Computed values

At the N12-SX level, a two-dimensional structure of strontium dithionate (R3) (2 layers) (remark: doubtful: the cells may differ in a second way, such as a distortion that only some of them made, so their differences needn't come from the stated change) shows a computed band gap of 7.53 eV.
According to r2SCAN+SOC, a (10-10)-oriented surface of Mg3Y3Au2Cu (P-62m) (13.0 Å film) has a density of states within about 0.2 eV of the Fermi level of 0.760 states/eV per atom.
According to PBEsol, a (110)-oriented surface of ordered Cd0.5Hg0.5S (I-42d) (4.1 Å film) has an ionization potential of 5.71 eV.
According to HSE06, the (11-20) surface of Y5P4Sb (R-3m) (8.0 Å film) (remark: doubtful) has a computed smallest direct gap of 0.724 eV.
According to mBEEF, a (010)-oriented surface of TiRh6Al5 (Cmmm) (6.3 Å film) (remark: doubtful: it includes the strain energy of another functional's geometry) has a surface energy of 2.02 J/m2.
According to HSE06, a vanadium-on-titanium substitution (site 2 of 3) in Ti5Pd (Cmmm) (1 in 20) has a density of states within about 0.4 eV of the Fermi level of 0.802 states/eV per atom.
At the r2SCAN+SOC level, neutral V(Pd) (site 3 of 4) in Mg2TaPd9 (P4/mmm) (24-atom cell, from the pure elements) (remark: doubtful: it includes the strain energy of another functional's geometry) shows a formation energy of 1.56 eV.
At the PBEsol level, the (100) surface of HgZn4S4Se (Imm2) (5.8 Å film) shows an electron affinity of 4.03 eV.